Computed values

We ran r2SCAN on TiW2 (I4/mmm) and found that its Im ε_inter at ħω = 0.5 eV is 40, its Im ε_inter at ħω = 0.75 eV is 32, its Im ε_inter at ħω = 1 eV is 26, its Im ε_inter at ħω = 1.25 eV is 24, its Im ε_inter at ħω = 1.5 eV is 29 and its Im ε_inter at ħω = 2 eV is 25.
When KHgIn₃ (I4mm) is calculated with r2SCAN, the Im ε_inter at ħω = 3 eV is 12 and the Im ε_inter at ħω = 5 eV is 3.0.
When ScAu₂Al₂ (I4/mmm) is calculated with r2SCAN, the Im ε_inter at ħω = 0.5 eV is 39, the Im ε_inter at ħω = 0.75 eV is 26, the Im ε_inter at ħω = 1 eV is 18, the Im ε_inter at ħω = 1.25 eV is 19, the Im ε_inter at ħω = 1.5 eV is 22 and the Im ε_inter at ħω = 2 eV is 17.
We ran r2SCAN on Ir₂FeGa (I4/mmm) and found that its Im ε_inter at ħω = 0.5 eV is 13, its Im ε_inter at ħω = 0.75 eV is 12, its Im ε_inter at ħω = 1 eV is 13, its Im ε_inter at ħω = 1.25 eV is 15, its Im ε_inter at ħω = 1.5 eV is 16 and its Im ε_inter at ħω = 2 eV is 26.
When La₅InTe₄ (I4/m) is calculated with r²SCAN+rVV10, the Im ε_inter at ħω = 0.5 eV is 25, the Im ε_inter at ħω = 0.75 eV is 14, the Im ε_inter at ħω = 1 eV is 17, the Im ε_inter at ħω = 1.25 eV is 13, the Im ε_inter at ħω = 1.5 eV is 10 and the Im ε_inter at ħω = 2 eV is 7.8.
When RhZn₂Al (I-4m2) is calculated with r2SCAN, the Im ε_inter at ħω = 3 eV is 16 and the Im ε_inter at ħω = 5 eV is 12.
We ran r2SCAN on ZrZnIn₂ (P4/mmm) and found that its Im ε_inter at ħω = 3 eV is 16 and its Im ε_inter at ħω = 5 eV is 14.
We ran r2SCAN on CuAuTeSe₃ (P2₁/m) and found that its Im ε_inter at ħω = 0.5 eV is 0.06, its Im ε_inter at ħω = 0.75 eV is 1.8, its Im ε_inter at ħω = 1 eV is 8.9, its Im ε_inter at ħω = 1.25 eV is 18, its Im ε_inter at ħω = 1.5 eV is 22 and its Im ε_inter at ħω = 2 eV is 15.